Calculated properties

| Compound | Symmetry | System | Functional | Result |
|---|---|---|---|---|
| rocksalt magnesium oxide | - | temperature: 400, grain: 20 | DFT (r2SCAN) | lattice contribution to the thermal conductivity at 400 K, maximized over direction (Boltzmann equation, r2SCAN functional) 41.32 W/mK; mean κ_lat at 400 K with no phonon–isotope scattering (r2SCAN phonon BTE) 45.19 W/mK; proportion of heat-carrying phonon scattering due to four-phonon interactions in an r2SCAN BTE calculation at 400 K 14.4 %; r2SCAN BTE mean free path Λ50 at 50% thermal conductivity accumulation at 400 K 26.6 nm; aa component of the lattice thermal conductivity tensor at 400 K (BTE with r2SCAN force constants) 41.32 W/mK; lattice thermal conductivity along the b axis at 400 K (BTE, r2SCAN) 41.32 W/mK |
| rhombohedral aluminum oxyfluoride | #160 | (0001) surface | r2SCAN+rVV10 | γ_surf 0.18 J/m^2 |
| Sc2NbVIr4Sb4 | I-4 | - | DFT (r2SCAN) | compression modulus 161 GPa |
| cubic DyMg₂Zn | #216 | - | DFT (r2SCAN) | heat of formation -0.20 eV atom⁻¹ |
| Gd2Fe3Ni7 | Cmmm | (131) surface | DFT (r2SCAN) | γ_surf 2.04 J/m^2 |
| orthorhombic Ba₂CdSe₃ | #62 | - | hybrid DFT (HSE06) | theoretical minimum direct band gap 2.59 eV |
| rhombohedral ordered Sn₀.₅Ge₀.₅Te₀.₅Se₀.₅ | #160 | - | HSE06 with spin-orbit coupling | theoretical band gap 0.53 eV |
| As2SeS2 | Pmn21 | - | r2SCAN+rVV10 | heat of formation -0.15 eV atom⁻¹ |
| fergusonite yttrium niobate | - | - | r2SCAN+rVV10 | compression modulus 157 GPa |
| AcBi2 | C2/m | - | r2SCAN+rVV10 | cell volume per atom 34.7 Å³ per atom |
| orthorhombic Sc₅Pt₂Au₃PbSn₂Bi₂ | #44 | - | perturbation theory (r2SCAN) | electronic relative permittivity εel provided to AMSET 22.1 |
| orthorhombic YWB₄ | #65 | (131) surface | r2SCAN+rVV10 | workfunction 4.07 eV |